DFT results

At the r2SCAN+rVV10 level, fcc Ag(111)/fcc Cu(110), fit 3 shows a work of separation of 2.68 J/m², a shortest distance across of 2.55 Å and a contact potential of -0.0533 eV.